First-principles data

[HSE06 hybrid DFT] La₂Al₂SeS₃ (Cm, No. 8): formation energy per atom = -1.6 eV per atom
[MACE-MPA-0 (machine-learned potential)] D019 Fe₃Sn, ε_biax = +2.4% in the (0001) plane, all other strains zero: wavenumber of the lowest-lying optical phonon at the Brillouin zone centre (negative if imaginary) = 69.02 cm-1